PBEsol run on Ba2CI2NP (space group Cm) finished: volume = 33 Å³ per atom
PBEsol run on Ir6MnMo (space group P-3m1), 2/2 superlattice finished: energy of formation = -0.2 eV per atom